{"compound": "Ba1 O9 Si4", "space_group": "P-6c2", "method": "r²SCAN", "Frohlich coupling (hole)": 6.9, "Frohlich coupling (electron)": 3.0}
{"compound": "ordered Ga0.125Al0.875N", "space_group": "Cm", "method": "r²SCAN", "Frohlich coupling (hole)": 1.5, "Frohlich coupling (electron)": 0.68}
{"compound": "molybdenite (MoS2)", "space_group": "P6_3/mmc", "method": "r²SCAN", "Frohlich coupling (hole)": 0.0094, "Frohlich coupling (electron)": 0.0088}
{"compound": "ordered Cd0.5Zn0.5Te", "space_group": "P-4m2", "method": "r²SCAN", "Frohlich coupling (hole)": 0.55, "Frohlich coupling (electron)": 0.28}